DFT results

When Hf$_{4}$VN$_{4}$ (I4/m, No. 87) is calculated with PET-OMat-S (machine-learned potential), the shear modulus (Hill average) is 110.3 GPa, the Young's modulus (Hill average) is 281.9 GPa, the elastic constant C11 is 327.2 GPa, the elastic constant C12 is 178.9 GPa, the elastic constant C13 is 107.3 GPa and the elastic constant C33 is 460.6 GPa.

We ran DFT (r2SCAN) on the (10$\bar{1}$0) face of ScCuGe (P$\bar{6}$2m, No. 189) (11.1 Å slab) and found that its calculated band gap is 0.00 eV.